Calculated properties

With HSEsol, we obtain for TiFeI6 (R3) (remark: doubtful) a highest spin magnetic moment among all atomic sites of 3.884 μ_B.